Within r2SCAN, a neutral Na monovacancy (V_Na) in NaFe₂BiO₆ (space group R3) (calculated in a cell of 40 atoms) is found to have a calculated gap between filled and empty levels of 0.000 eV.
Within r2SCAN, an Au-for-Zn substitution (Au_Zn) in Mg₅ZnO₆ (space group P4/mmm) (substitution level 1/4) is found to have a calculated gap between filled and empty levels of 0.000 eV.
Within vdW-DF2, an As-for-Te substitution (As_Te) in Ag₂SnSe₂Te (space group Cm) (substitution level 1/6) is found to have a calculated gap between filled and empty levels of 0.000 eV.
An Au-for-Ga substitution (Au_Ga) in β-GaSe (space group P6₃/mmc) (substitution level 1/16) was studied in DSH (remark: doubtful: the step to a band edge, which was taken from another method's bands, may not hold here), where its calculated gap between filled and empty levels equals 0.746 eV.
Within HSE06, a neutral Sr monovacancy (V_Sr) (site 2 of 3) in Sr₆Sn₂O (space group P2₁/c) (calculated in a cell of 36 atoms) is found to have a calculated gap between filled and empty levels of 0.000 eV and a largest spin moment on one atom of 0.025 μB.
A neutral O monovacancy (V_O) (site 4 of 6) in CsAuI₄O₁₂ (space group C2) (calculated in a cell of 36 atoms) was studied in LDA, where its calculated gap between filled and empty levels equals 0.896 eV.
Within HSE06, neutral Y on the Ga site (Y_Ga) in YGaI₄ (space group C2/m) (calculated in a cell of 36 atoms) is found to have a calculated gap between filled and empty levels of 0.000 eV.
Within TASK, a La-for-Ca substitution (La_Ca) (8-fold site) in Ca₄IrO₆ (space group R-3c) (substitution level 1/16) is found to have a calculated gap between filled and empty levels of 0.000 eV.
A neutral Ru monovacancy (V_Ru) in skutterudite CeRu₄P₁₂ (calculated in a cell of 34 atoms) was studied in HSE06, where its calculated gap between filled and empty levels equals 0.000 eV.
Within DD-RSH-CAM, a neutral In vacancy (next to 1 In and 3 Te) in InGaSTe (space group Pm) (32-atom cell) is found to have a calculated gap between filled and empty levels of 0.000 eV and a largest spin moment on one atom of 0.162 μB.
A Ti-for-Ru substitution (Ti_Ru) in B20 RuGe (substitution level 1/16) was studied in PBEsol, where its calculated gap between filled and empty levels equals 0.000 eV.
Within LDA, a Sb-for-P substitution (Sb_P) (2-fold site) in AlSiP₃ (space group Pnma) (substitution level 1/24) is found to have a calculated gap between filled and empty levels of 0.039 eV.
Within r2SCAN, a P-for-Te substitution (P_Te) (site 1 of 2) in Y₈CuAs₃Te₄ (space group R-3m) (substitution level 1/8) is found to have a calculated gap between filled and empty levels of 0.000 eV.
Bi substituting for Sn in ZrSnS4 (space group Pmn21) (1 in 4) was studied in rev-vdW-DF2, where its calculated gap between filled and empty levels equals 0.000 eV.
Within PBEsol+D3, ordered InP₀.₈₇₅Sb₀.₁₂₅ (space group R3m) is found to have a calculated gap between filled and empty levels of 0.000 eV.
A Ta-for-Mo substitution (Ta_Mo) (site 1 of 2) in SrMoN₃ (space group P1) (substitution level 1/6) was studied in PBEsol, where its calculated gap between filled and empty levels equals 0.159 eV.